{"compound": "Eu3AuO6", "space_group": "P-1", "method": "DFT-r2SCAN", "principal EFG component Vzz at the Au site [×10²¹ V/m²]": 15.7, "η of the EFG at Au": 0.31, "magnitude of the Au quadrupole coupling constant [MHz]": 208, "highest Au NQR frequency [MHz]": 106}
{"compound": "xenotime ErPO4", "system": "substitutional zirconium impurity at the erbium site (Zr_Er)", "method": "r2SCAN with HSE06 band edges", "number of unpaired non-4f electrons (q = -1)": 2}
{"compound": "HoIrSi3", "space_group": "I4mm", "method": "DFT-r2SCAN", "principal EFG component Vzz at the Ir site [×10²¹ V/m²]": -9.50, "η of the EFG at Ir": 0.00, "magnitude of the Ir quadrupole coupling constant [MHz]": 187, "highest Ir NQR frequency [MHz]": 93.7}
{"compound": "V4MnRu", "space_group": "Cmmm", "method": "r2SCAN + spin-orbit coupling", "Mn orbital magnetic moment (spin quantization axis along b) [μB]": 0.014, "Ru orbital magnetic moment (spin quantization axis along b) [μB]": 0.015, "orbital contribution to the Mn magnetic moment with spins oriented along the a axis [μB]": 0.010, "orbital contribution to the Ru magnetic moment with spins oriented along the a axis [μB]": 0.015}
{"compound": "TiCuAuIn", "space_group": "F-43m", "system": "197Au Mössbauer spectrum", "method": "DFT-r2SCAN", "ΔEQ(Au) [mm/s]": -0.05, "principal EFG component Vzz at the Au site [×10²¹ V/m²]": -0.50, "η of the EFG at Au": 0.00}
{"compound": "SrCa3Pt", "space_group": "Cmmm", "method": "DFT-r2SCAN", "principal EFG component Vzz at the Pt site [×10²¹ V/m²]": 10.1, "η of the EFG at Pt": 0.16}
{"compound": "TaIr/CdZnTe2(110) stack", "method": "r2SCAN with HSE06 band edges", "remark": "this method failed its lab check", "n-SBH [eV]": 0.23}
{"compound": "VP4", "space_group": "C2/c", "method": "DFT-r2SCAN", "elastic constant C13 [GPa]": 10.4, "elastic constant C23 [GPa]": -18.3, "elastic constant C33 [GPa]": 145}
{"compound": "BaZn(BO3)F", "space_group": "P-6", "system": "substitutional sulfur impurity at the fluorine site (S_F), at the chemical potential limit most favorable to the defect", "method": "r2SCAN with HSE06 band edges", "defect formation energy ΔHD,q (q = +2, EF = EV) [eV]": -0.51, "defect formation energy ΔHD,q (q = +1, EF = EV) [eV]": 0.23}
{"compound": "K3Li2HgF8", "space_group": "P-3m1", "method": "DFT-HSE06", "calculated electronic band gap [eV]": 0.22}
{"compound": "Ba3Ta6Si4O26", "space_group": "P-62m", "system": "at 300 K", "method": "DFT-r2SCAN", "cutoff frequency for 50% of the phonon heat transport [cm-1]": 61, "cutoff frequency for 90% of the phonon heat transport [cm-1]": 296}
{"compound": "Cs4U3S10", "space_group": "Cmcm", "method": "r2SCAN+rVV10", "total magnetic moment per atom [Bohr magnetons per atom]": 0.00}
{"compound": "InAsO4·H2O", "space_group": "P-1", "system": "at 300 K", "method": "DFT-r2SCAN", "κ_lat [W/m·K]": 5.2, "lattice contribution to thermal conductivity in the isotopically pure limit [W/m·K]": 5.2, "phonon thermal conductivity for a grain size of 100 nm [W/m·K]": 3.7, "thermal diffusivity of the lattice [mm²/s]": 2.2, "anharmonic phonon linewidth as a percentage of phonon frequency (weighted by heat capacity)": 3.5}
{"compound": "V12Si3As", "space_group": "Pmmm", "method": "DFT-r2SCAN", "universal anisotropic index": 0.06}
{"compound": "Ba2ZnFe2F14", "space_group": "Pc", "method": "r2SCAN+U shifted to the HSE06 gap", "calculated blueshift of the absorption onset from the bandgap [eV]": 0.01, "photon energy at which the direct absorption coefficient reaches 10 μm⁻¹ [eV]": 1.94, "direct optical absorption coefficient α at λ = 589 nm [per μm]": 12, "limiting efficiency of a 0.5-micrometre-thick solar cell based on the direct absorption spectrum [%]": 26.4}
{"compound": "Ca2In9Ga", "space_group": "P4/mmm", "method": "DFT-r2SCAN", "energy above the ground-state hull [meV atom⁻¹]": 68}
{"compound": "CrH2Br6", "space_group": "C2/c", "method": "r2SCAN+U+rVV10", "shortest H–Br bond length [Å]": 1.44, "shortest Cr–Br bond length [Å]": 2.48}
{"compound": "HfIrZn", "space_group": "Cmcm", "method": "DFT-r2SCAN", "η of the EFG at Hf": 0.55, "highest Hf NQR frequency [MHz]": 262, "principal EFG component Vzz at the Ir site [×10²¹ V/m²]": -1.48, "η of the EFG at Ir": 0.48}
{"compound": "Na2Ti2Sb2O", "space_group": "I4/mmm", "method": "DFT-r2SCAN", "titanium 3d density of states at the Fermi energy per eV per titanium atom": 0.10, "antimony 5s density of states at the Fermi energy per eV per antimony atom": 0.002, "antimony 5p density of states at the Fermi energy per eV per antimony atom": 0.049, "oxygen 2p density of states at the Fermi energy per eV per oxygen atom": 0.006}
{"compound": "PbI2(0001) [4H polytype]/InSe(0001) [P-6m2]", "method": "r2SCAN+rVV10 with HSE06 band edges", "remark": "this method missed its lab check", "electron barrier from InSe into PbI2 [eV]": 0.09}
{"compound": "Mn3Se2S4", "space_group": "P3m1", "method": "r2SCAN+rVV10", "bulk modulus (K) [GPa]": 20.2, "universal anisotropic index": 6.5}
{"compound": "Pd12Pt3Au", "space_group": "P4/mmm", "method": "r2SCAN + spin-orbit coupling", "magnetocrystalline anisotropy K [MJ/m³]": 0.25, "MAE [meV per magnetic atom]": 0.026, "anisotropy field [T]": 2.6, "magnetic hardness parameter": 2.32, "upper bound on (BH)_max [kJ/m³]": 12}
{"compound": "YCo5", "space_group": "P6/mmm", "method": "DFT-r2SCAN", "electron spin polarisation at εF [%]": -65}
{"compound": "PtAgAuZn", "space_group": "P4mm", "method": "DFT-r2SCAN", "principal EFG component Vzz at the Pt site [×10²¹ V/m²]": 14.1, "η of the EFG at Pt": 0.00, "principal EFG component Vzz at the Au site [×10²¹ V/m²]": 7.65, "η of the EFG at Au": 0.00}